Simulation summary

According to r²SCAN, GdHfTa3C5 (R3m) has a crystal density of 12.76 g/cm³, an energy relative to competing phases of -9 meV per atom, a cohesive energy E_c of 7.97 eV per atom and a density of states at the Fermi energy of 0.21 per eV per atom.
At the PBE level, YMnNi2Al2 (P6/mmm) shows a crystal density of 5.57 g/cm³, an energy relative to competing phases of 0 meV per atom, a cohesive energy E_c of 4.61 eV per atom and a density of states at the Fermi energy of 0.38 per eV per atom.
At the r2SCAN+rVV10 level, CoMnO(PO4) (C2/c) shows a crystal density of 4.35 g/cm³, an energy relative to competing phases of 8 meV per atom and a cohesive energy E_c of 5.36 eV per atom.
According to r²SCAN, MgAuGa2 (P63mc) has a crystal density of 8.11 g/cm³, a cohesive energy E_c of 2.88 eV per atom and a density of states at the Fermi energy of 0.30 per eV per atom.